Simulation summary

compound, symmetry, case, method, result
(010) Ge3SiC surface, No. 8, 7.3 Å film, MS-B86bl, computed E_g (direct) 0.528 eV
TaW5, C2/m, "(100) surface, 19.0 Å film", r²SCAN, γ_surf 4.3 J/m2